Calculations on SnGe3 [R3m] with r²SCAN yield a formation energy per atom of 0.05 eV atom⁻¹. Calculations on scheelite-type YVO4 [I41/a] (+1.2% biaxial strain in the (100) plane) with OFR2 yield a reciprocal of the direction-averaged inverse hole effective mass of 2.242 m0. With r2SCAN+D3(BJ), we obtain for triclinic C₁₄H₁₄N₄O₆ [#2] (under 3 GPa pressure) a maximum first-shell H–neighbour separation r_max of 1.099 Å and a ΔV/V0 of -10.48 %. With r2SCAN+D3(BJ), we obtain for C2H6Cu [P21/c] an average volume per atom of 7.4 A^3/atom. With r2SCAN+D3(BJ), we obtain for triclinic C₂H₆N₁₀O₂ [#2] (under 4.5 GPa pressure) (remark: doubtful: two programs disagree under rVV10) an effective mass of electrons of 2.67 m0. Calculations on tetragonal Zr₅GaGe₂ (zirconium gallium germanide) [#140] (with the lattice vectors of Zr₅GaSn₂) with PBEsol yield a calculated band-gap energy of 0.00 eV. Calculations on rhombohedral Ge₂SiC [#166] (under 1.5 GPa pressure) with GFN1-xTB (tight binding) yield a mean density of states in a window of roughly ±0.2 eV centred on EF of 0.508 states/eV per atom. With PET-OMat-S (machine-learned potential), we obtain for rhombohedral ordered Sn₀.₄Ge₀.₆Te [#166] a second-order elastic constant C44 of 42.26 GPa, a Poisson's ratio from the Hill-averaged bulk and shear moduli of 0.245, a vL (polycrystal) of 3.477 km s⁻¹, a transverse sound velocity vt of the polycrystalline aggregate of 2.021 km s⁻¹ and a Debye temperature from elastic wave velocities of 216.6 K. With HSE06, we obtain for monoclinic CaTiF₅ (calcium titanium fluoride) [#15] a calculated band-gap energy of 3.30 eV. With OFR2, we obtain for monoclinic Li₇Mn₅O₁₂ (lithium manganese oxide) [#10] (-2% (100) biaxial strain) a net spin moment of 0.50 Bohr magnetons per atom. With LDA, we obtain for rhombohedral ordered Mg₀.₅Cd₀.₅Cl [#166] a calculated min. direct gap of 0.980 eV. With SCAN, we obtain for tetragonal VSiP [#129] a mean density of states in a window of roughly ±0.2 eV centred on EF of 0.183 states/eV per atom. Calculations on Mg2IrCuO6 [R3] with LDA (remark: doubtful: it includes the strain energy of another functional's geometry) yield a formation energy per atom of -1.79 eV atom⁻¹. With HSE06, we obtain for cubic Y₄NO₃ [#221] an incompressibility of 168 GPa. With WC, we obtain for tetragonal LaKF₄ (lanthanum potassium fluoride) [#123] (with the lattice vectors of LaAgF₄) (remark: doubtful) a reciprocal of the direction-averaged inverse hole effective mass of 2.458 m0. With PBEsol, we obtain for monoclinic In₅AlP₄Sb₂ [#8] (-0.5% [010] uniaxial strain) a strain energy per atom of 0.174 meV per atom and a stress along the uniaxial loading direction (positive for tension) of -0.398 GPa. With PBEsol, we obtain for trigonal InGaWO₆ (indium gallium tungsten oxide) [#163] (-1.5% [0001] uniaxial strain) a strain energy per atom of 1.344 meV per atom and a stress along the uniaxial loading direction (positive for tension) of -2.237 GPa. With HSE06, we obtain for a sheet of InSiTe₃ (under an in-plane biaxial strain of +1.5%) an EA of 4.33 eV. Calculations on MgCdSe2 [Amm2] with r²SCAN yield an average volume per atom of 28.8 A^3/atom. With r²SCAN, we obtain for monoclinic MnCoLiAu₆ intermetallic [#8] a net spin moment of 0.73 Bohr magnetons per atom. With SCAN, we obtain for tetragonal MgTiRh₄Zn₂ intermetallic [#123] a calculated band-gap energy of 0.00 eV. With rev-vdW-DF2, we obtain for Cr3MnSe8 [R-3m] an average volume per atom of 20.5 A^3/atom. With SevenNet-0 (machine-learned potential), we obtain for tetragonal TaRhCoCd intermetallic [#119] (remark: doubtful: it relaxed to a cell whose proportions differ from the given one's by over 8%) a GH of 24.07 GPa, a VRH Young's modulus of 69.16 GPa and a Poisson's ratio from the Hill-averaged bulk and shear moduli of 0.437. Calculations on wurtzite zinc oxide [#186] ([112̄0], [11̄00] shear strain component = +2.25%) with HSE06 yield a mean NN distance of 1.982 Å, a minimum distance from O to its nearest neighbors of 1.982 Å and a maximum first-shell O–neighbour separation r_max of 1.992 Å. With HSE06, we obtain for monoclinic GdCoPbSi₂ (gadolinium cobalt lead silicide) [#5] (remark: doubtful: it includes the strain energy of another functional's geometry) an energy relative to the ordered I4mm structure of -5.528 meV per atom. Calculations on Sn3Ge5 [R3m] with GFN1-xTB (tight binding) yield an average volume per atom of 27.6 A^3/atom. Calculations on Hf4GaS8 [F-43m] with BLYP yield a mean density of states in a window of roughly ±0.4 eV centred on EF of 0.357 states/eV per atom, a GH of 18.32 GPa, a VRH Young's modulus of 47.18 GPa, a second-order elastic constant C11 of 55.93 GPa, a second-order elastic constant C12 of 27.57 GPa and a second-order elastic constant C44 of 21.75 GPa. With HSE06, we obtain for trigonal TaNbSi₃C₅ [#156] (+2% axial strain along [11̄00] at fixed cross-section) a calculated band-gap energy of 0.00 eV. With HSEsol, we obtain for tetragonal Sc₂PdSb₃ (scandium palladium antimonide) [#115] a calculated band-gap energy of 0.00 eV. Calculations on CsCl-type CoFe (+1.6% axial strain along [001] at fixed cross-section) with HSE06 yield a mean density of states in a window of roughly ±0.2 eV centred on EF of 0.159 states/eV per atom, a spin polarization ratio near the Fermi energy of 48.93 % and a largest atomic spin magnetic moment of 3.304 μ_B. Measurements on unstrained Fe0.5Co0.5 (B2, Pm-3m) find an ordered moment of 3 μB (for Fe, ordered alloy, approximate value, polarised neutron diffraction). Calculations on monoclinic CsSnH (cesium tin hydride) [#11] with AM05 (remark: doubtful: it includes the strain energy of another functional's geometry) yield a formation energy per atom of -0.20 eV atom⁻¹. Calculations on orthorhombic Au₆SnBi intermetallic [#25] with PBEsol yield a D_calc of 15.90 g/cm3, a mean NN distance of 2.868 Å, a lattice parameter a of 4.557 Å, a lattice parameter b of 5.877 Å, a c of 5.886 Å and a Sn-site bond length averaged over the 12 nearest neighbours of 3.104 Å.